First-principles data

compound, functional, remark, work of separation [J/m²]
Ni(111) (Fm-3m) on a Rb2P3(111) (Fmmm) substrate, r²SCAN+rVV10, this method failed a lab check: work of separation, 1.47